Computed values

Within r²SCAN molecular dynamics, the recoil ejection of Si(CH3)3 from the surface of amorphous SiO2 with OSiMe3 and OH coverages of 2.1 and 2.1 nm⁻² respectively (COM kick to Si(CH3)3 along the outward normal, E_recoil = 11.59 eV, 1 Si-O bond to slab, group's Si at depth 2.09 Å from topmost atom, A_cell = 1.45 nm², T = 0 K, one run) (remark: a learned potential made the glass) is found to have a largest slab-atom displacement at the moment the ejected Si(CH3)3 comes clear of 1.64 Å.

Within r²SCAN molecular dynamics, the recoil ejection of GeCl from the surface of initially bare Ge(100), with buckled dimers (p(2×2)), then modified (added HCl: 3.1 per nm²) (kick along the outward normal to the group GeCl as a whole, which has 3 Ge-Ge bonds to the surface and whose Ge lies 2.03 Å below the highest atom, 1.28 nm² cell at 0 K, one trajectory after a recoil of 6.964 eV) is found to have a largest slab-atom displacement at the moment the ejected GeCl comes clear of 1.43 Å.